Simulation summary

HSE06 gives SnGaPt6 (space group Fm-3m) (pressure: 3 GPa) a density of states within about 0.2 eV of the Fermi level of 0.356 states/eV per atom.
r2SCAN gives TaGe (space group F-43m) a density of states within about 0.2 eV of the Fermi level of 0.693 states/eV per atom, a mean Fermi velocity of 4.334 10⁵ m/s and an energy relative to the P213 structure of 1286 meV/atom.
MS2 gives ordered CdSe0.5Te0.5 (space group Amm2) a density of states within about 0.2 eV of the Fermi level of 0.201 states/eV per atom and a mean Fermi velocity of 4.793 10⁵ m/s.
r2SCAN gives Ti2Pd3NiGe3 (space group Amm2) a density of states within about 0.2 eV of the Fermi level of 0.859 states/eV per atom.
r2SCAN predicts that Co2PtCu2 (space group R-3m) has a density of states within about 0.2 eV of the Fermi level of 0.644 states/eV per atom, a spin polarisation near the Fermi level of -56.66 % and a largest spin moment on one atom of 1.965 μB.
HSE06 predicts that ordered Sr0.5Ca0.5AuPb (space group P-3m1) (in the SrCaAu2Sn2 lattice) has a density of states within about 0.2 eV of the Fermi level of 0.263 states/eV per atom.
r2SCAN gives manganese aluminum (space group Pm-3m) a density of states within about 0.2 eV of the Fermi level of 0.513 states/eV per atom, a mean Fermi velocity of 5.590 10⁵ m/s, a spin polarisation near the Fermi level of -38.59 % and a largest spin moment on one atom of 3.327 μB. Measurements on MnAl (τ, P4/mmm) find an ordered moment of 1.94 μB (for Mn).
PBEsol predicts that CoK2F6 (space group Fm-3m) has a density of states within about 0.2 eV of the Fermi level of 0.869 states/eV per atom, a spin polarisation near the Fermi level of -100 % and a largest spin moment on one atom of 0.802 μB.
TM gives CoNiAg2 (space group P-6m2) a density of states within about 0.2 eV of the Fermi level of 0.766 states/eV per atom, a spin polarisation near the Fermi level of -50.75 % and a largest spin moment on one atom of 1.885 μB.
LDA gives AgNi3 (space group Pmm2) a density of states within about 0.2 eV of the Fermi level of 1.625 states/eV per atom, a mean Fermi velocity of 1.663 10⁵ m/s, a spin polarisation near the Fermi level of -74.02 % and a largest spin moment on one atom of 0.525 μB.
WC gives BiY4S3 (space group I4/mmm) a density of states within about 0.2 eV of the Fermi level of 0.448 states/eV per atom.
LDA predicts that Al3Co4Ta (space group I4/mmm) has a density of states within about 0.2 eV of the Fermi level of 0.610 states/eV per atom, a spin polarisation near the Fermi level of 17.58 %, a largest spin moment on one atom of 0.441 μB, a magnetocrystalline anisotropy (positive for an easy axis) of 0.037 meV/atom, a magnetocrystalline anisotropy per volume (positive for an easy axis) of 0.496 MJ/m³ and an orbital moment of the most magnetic element of 0.019 μB.